Calculated properties

| compound | symmetry | case | functional | remark | result |
|---|---|---|---|---|---|
| the reaction CH3OH* → CH3* + OH* on Al-terminated θ-CuAl2(001) | - | - | rev-vdW-DF2 | this method missed its lab check | activation energy (Ea) relative to the adsorbed reactant state 1.14 eV; saddle-point energy with respect to the gaseous reactant 0.34 eV |
| gas-phase reaction CoCp(CO) + Si(NH2)(OSiH3)3 → CoH(NHSi(OSiH3)3)Cp(CO) | - | second reactant: a molecular model of an amino group on oxide; surface modeled: silicon oxynitride | ωB97X-D3(BJ) | - | Hirshfeld atomic charge on cobalt in reactant 1 0.15 e; reacting H-N bond distance in reactant 2 1.01 Å; Mayer bond order in reactant 2 of the H–N bond involved in the reaction 0.93 |
| isolated neutral B–Cs atom pair | - | lowest electronic state found, relative to the separated-atom limit | scalar-relativistic r2SCAN | not checked against measurements | V(r = 0.6 Å) 363.3 eV; V(r = 0.7 Å) 224.1 eV; V(r = 0.8 Å) 146.2 eV; V(r = 0.9 Å) 98.75 eV; V(r = 1 Å) 67.28 eV; V(r = 1.1 Å) 45.25 eV |
| an isolated pair of neutral Ti and Rb atoms | - | lowest electronic state found, positive if the Rb end is positive | scalar-relativistic r2SCAN | - | dipole moment at a separation of 1.2 Å -0.11 D; dipole moment at a separation of 1.3 Å -0.06 D; dipole moment at a separation of 1.4 Å 0.26 D; dipole moment at a separation of 1.5 Å 0.70 D; dipole moment at a separation of 1.6 Å 1.25 D; dipole moment at a separation of 1.8 Å 2.53 D |
| scandium trialuminide | Pm-3m, no. 221 | randomly placed interstitial H atoms, concentration of 5.8 per 100 lattice sites, initially placed at the site identified by a DFT search | PBEsol | the interstitials may not be on their most stable site | density ρ 3.07 g/cc; (V − V_perfect)/V_perfect at equal number of lattice sites (uncertainty ≥ 0.5 pp) 0.7 % |
| one Mn atom on a free-standing 1H-MoSe2 sheet with an isolated Mo vacancy | - | at its final position after adsorption | r2SCAN+rVV10 | - | Bader effective charge of Mn, positive for electron loss 0.93 e; Mn magnetic moment (Hirshfeld) 2.37 Bohr magnetons; net magnetic moment (spin) 1 Bohr magnetons; nearest-neighbor Mn–Se distance 2.42 Å |
| NH3 on AlN(0001) terminated by a 3:1 mix of OH and H2O on the top Al atoms | - | adsorbed without dissociation, 1.00/nm² | r2SCAN+rVV10 | the slab has an unscreened polarization field; the surface is metastable, as it has a lower form; at best metastable, as a reacted form is lower in r2SCAN+rVV10 | d_min(H···N) for O-H···N hydrogen bonds donated by the surface 1.70 Å; largest adsorption-induced change in N-H bond length 0.003 Å |
| an isolated pair of neutral Be and Cs atoms | - | lowest electronic state found, head-on collision, by centre-of-mass energy | scalar-relativistic MP2 | not checked against measurements | apsis of the collision at 1000 eV 0.3841 Å; apsis of the collision at 3000 eV 0.238 Å |
| hexagonal lanthana | P-3m1, no. 164 | La-site Zn (ZnLa), spin magnetic moments of 1 and 0 μB in charge states 0 and -1, respectively | DD-r2SCAN + one-dimensional multiphonon theory with HSE06 coupling | the same atoms are lower as another defect; the host also self-traps holes; from an extrapolated curve; near or past the s-wave limit, so it only shows fast capture; such values missed their lab check badly, and real capture can be far faster | σp(T = 300 K) for direct multiphonon capture of a hole at a defect of charge -1 4.1e-14 cm² |
| wurtzite AlN alloyed with Sc at 33.3% of the cation sites | - | (0001) thin film, +2% epitaxial strain, one Al32Sc16N48 SQS supercell, lowest unconstrained path found for ferroelectric switching of 48 f.u. | HSE06 on r2SCAN+rVV10 geometries | - | calculated energy gap (at the transition state) 3.74 eV |
| polar dissociation of an isolated CHI2 molecule to CI2⁺ and H⁻ by electron impact | - | - | PBE0-D3(BJ)//ωB97X-D3(BJ) | not checked against measurements | thermodynamic threshold (T = 0 K) 11.37 eV |
| Ru | P63/mmc | Mg on Ru's site at the coherent twin boundary on (10-12) | r2SCAN | not checked against measurements; the reference site may not be converged | segregation energy E_seg at the fault-plane site with the smaller atomic volume, negative if segregation is favourable -0.164 eV; ΔE_seg (most favorable site near the fault, negative = segregation favored) -0.465 eV |